Crystal & Symmetry & System & Method & Remark & Result \\
\hline
trigonal Si$_{6}$C$_{5}$Sn & P3m1, trigonal & external pressure of 0.5 GPa & GFN1-xTB (tight binding) & - & near-Fermi-level density of states (DOS, window half-width ≈ 0.4 eV) 0.269 states/eV per atom \\
hexagonal ZrWMo$_{2}$S$_{8}$ & P-6m2, hexagonal & - & r²SCAN & - & near-Fermi-level density of states (DOS, window half-width ≈ 0.4 eV) 0.121 states/eV per atom \\
monoclinic Pd$_{2}$BiSbAs$_{2}$ & P2$_{1}$, monoclinic & - & MS2 & - & near-Fermi-level density of states (DOS, window half-width ≈ 0.4 eV) 0.351 states/eV per atom \\
trigonal Sc$_{2}$In$_{3}$YP$_{6}$ & P3m1, trigonal & - & GGA-PBEsol & - & near-Fermi-level density of states (DOS, window half-width ≈ 0.4 eV) 0.239 states/eV per atom \\
trigonal SrCuO$_{6}$I & P-31c, trigonal & - & LDA & doubtful: the average over energy may be far from the value at the Fermi level itself, and can even change the other way & near-Fermi-level density of states (DOS, window half-width ≈ 0.4 eV) 0.560 states/eV per atom \\
tetragonal In$_{5}$GaP$_{2}$As$_{4}$ & P4mm, tetragonal & - & TM & - & near-Fermi-level density of states (DOS, window half-width ≈ 0.4 eV) 0.475 states/eV per atom \\
trigonal Ta$_{2}$Mo$_{2}$S$_{7}$Te & P3m1, trigonal & - & r2SCAN+D3(BJ) & - & near-Fermi-level density of states (DOS, window half-width ≈ 0.4 eV) 0.348 states/eV per atom \\
Co3Ni5Sn4 & P3m1 & - & LDA & - & near-Fermi-level density of states (DOS, window half-width ≈ 0.4 eV) 1.000 states/eV per atom; DOS spin polarization near E$_{F}$ -18.78 %; largest single-site spin moment (m$_{max}$) 0.580 μB \\
orthorhombic TiHf$_{2}$VO$_{8}$ & C222, orthorhombic & -2% isotropic strain within the (100) plane & WC & - & near-Fermi-level density of states (DOS, window half-width ≈ 0.4 eV) 0.283 states/eV per atom; DOS spin polarization near E$_{F}$ 93.68 %; largest single-site spin moment (m$_{max}$) 0.908 μB \\
monoclinic Ba$_{3}$Sr$_{3}$Pb$_{2}$SbGe$_{3}$ & C2, monoclinic & +2% biaxial strain in (010), no Poisson relaxation & HSE12s & - & near-Fermi-level density of states (DOS, window half-width ≈ 0.4 eV) 0.467 states/eV per atom \\
orthorhombic Pd$_{5}$RhCo$_{10}$ & C222, orthorhombic & - & optPBE-vdW & - & near-Fermi-level density of states (DOS, window half-width ≈ 0.4 eV) 1.161 states/eV per atom; DOS spin polarization near E$_{F}$ -59.10 %; largest single-site spin moment (m$_{max}$) 1.788 μB \\
Nb3HfO8 & Pmmm & +1% uniaxial strain along [100] & vdW-DF-cx & - & near-Fermi-level density of states (DOS, window half-width ≈ 0.4 eV) 0.487 states/eV per atom \\